Simulation summary

Formula & Case & Theory & Remark & Energy change from the stoichiometric interface (relative to O2 and N2 at 0 K, uncorrected) [eV per O replaced] \\
\hline
MFM capacitor at V = 0 (film: Pca21 Hf0.5Zr0.5O2 (001), both electrodes: RuO2 (100) with O termination) & 8 cation planes thick, ordered alloy, rutile RuO2 strained to fit the film, abrupt single-domain model, polarization counted from cubic fluorite, with 1/2 O removed and 1/2 N added for each outermost cation at its top interface, polarized toward the top interface & spin-polarized r²SCAN+rVV10 on geometries relaxed without spin & not checked against measurements; an electrode reconstructed; an energy is sensitive to spin; the film became distorted at an interface; the reference film became distorted at an interface; includes any change in the interface's reconstruction & 3.24 \\